Computed values

PET-MAD-S 1.6 (machine-learned potential) gives Ir$_3$S$_8$ (R$\bar{3}$, No. 148) a formation enthalpy of -0.5 eV per atom.

DFT (r2SCAN) gives BaBiO$_3$ (P$\bar{1}$, No. 2) a formation enthalpy of -2.0 eV per atom.

OFR2 predicts that Rh3Sn (P63/mmc) (remark: doubtful: it includes the strain energy of another functional's geometry) has a formation enthalpy of -0.2 eV per atom.

PET-MAD-S 1.6 (machine-learned potential) gives Na4CdAs2 (R-3m) a formation enthalpy of -0.5 eV per atom.